At the DFT (LDA) level, Pca2₁ Hf₀.₅Zr₀.₅O₂ with 6.25% Ta on cation sites and 3.12% N on anion sites (0 GPa, one Hf₁₅Zr₁₅Ta₂O₆₂N₂ quasirandom supercell, spatially uniform +P to −P switching, cross-plane oxygen motion through Pbcm) (remark: the same calculation in r2SCAN+rVV10 missed its lab check; real films switch at far lower fields) shows an E_c,int from the path's maximum slope, forward direction of 17.3 MV/cm and a backward-switching intrinsic E_c, from the steepest gradient of the energy–polarization path of 17.6 MV/cm.
According to CCSD(T)//PBE0-D3(BJ), the gas-phase reaction TaCl5 + NH3 → TaCl4(NH2) + HCl (remark: not checked against measurements; the barrier from the reactants' complex may be much higher) has a one-step activation enthalpy at 298 K relative to the separated reactants of 24.0 kJ/mol.
At the rev-vdW-DF2 level, C₂H₄(ads) → CH₂CH(ads) + H(ads) on Si-terminated IrSi(011) (axes b < a < c) (remark: this method missed its lab check) shows an activation energy (E_a) relative to the adsorbed reactant state of 0.71 eV and an E_TS − E(gas-phase reactant) of -0.45 eV.
At the DFT (PBEsol) level, the band of the Si-O stretch of OH bonded to Si (mixed with the motion of the slab's own bonds; one mode per cell) at the reacting site after the step O-H* + InMe3 → O-InMe2* + CH4 on α-cristobalite SiO₂(101) with a single-silanol density of 4.9 nm⁻² (lateral cell size 1.6 nm²) (remark: the product may have lower forms) shows a d_avg of the bonds involved in the stretching mode of 1.638 angstrom.